First-principles data

r2SCAN predicts that Li4CoFeS4 (P-42m) has a theoretical band gap of 0.8 eV.
r2SCAN+rVV10 predicts that Bi₃Pd₃Y (No. 63) has a net magnetic moment of 0.0 μB/atom.